PuI3, sheet by r2SCAN meta-GGA => maximum local spin moment 4.942 μB